Computed values

With r2SCAN+D3(BJ)-ATM, we obtain for a neutral Pt vacancy in intermetallic Rh<sub>6</sub>PtGa in #12 (32-atom host supercell) a density of states within about 0.4 eV of the Fermi level of 1.109 states/eV per atom.
With MACE-MPA-0 (machine-learned potential), we obtain for a neutral P vacancy in Al<sub>3</sub>GaN<sub>3</sub>P in #38 (relative to the pure elements, supercell of 64 atoms) a formation energy of 0.08 eV.
Calculations on zinc cadmium mercury telluride (ZnCd<sub>2</sub>HgTe<sub>4</sub>) in #111 with MACE-MPA-0 (machine-learned potential) yield a shear modulus (Hill average) of 13.90 GPa, a Young's modulus (Hill average) of 37.01 GPa, a highest zone-centre vibration of the computed cell of 146.5 cm⁻¹, an energy of mixing from ZnHg3Te4 and ZnCd3Te4 in the P-43m structure of 0.627 meV/atom, a Poisson's ratio (Hill average) of 0.331 and a longitudinal speed of sound in a polycrystal of 3.045 km/s.
With r2SCAN meta-GGA, we obtain for a neutral P antisite on the Ga site (site 1 of 4) in gallium aluminum phosphide (GaAlP<sub>2</sub>) in #5 (relative to the pure elements, supercell of 32 atoms) a formation energy of 3.06 eV.
Calculations on an intermetallic IrRh<sub>3</sub>(110) slab in #47 (d<sub>slab</sub> = 8.8 Å) with HSEsol+SOC (remark: doubtful: it includes the strain energy of another functional's geometry) yield a surface energy of 2.66 J/m².
Calculations on N incorporated on the C sublattice (site 1 of 2) in tantalum gallium carbide (Ta<sub>4</sub>GaC<sub>3</sub>) in #194 (N doping level: 5.56%) with r2SCAN+SOC yield a density of states within about 0.4 eV of the Fermi level of 0.299 states/eV per atom.
Calculations on tantalum molybdenum tungsten boride (Ta<sub>3</sub>MoW<sub>4</sub>B<sub>4</sub>) in #38 with DFT (PBEsol) yield a formation energy of -0.45 eV per atom.
With DFT (PBEsol), we obtain for an intermetallic Ti<sub>7</sub>Cr<sub>6</sub>(10-11) slab in #166 (d<sub>slab</sub> = 8.2 Å) a surface energy of 2.64 J/m².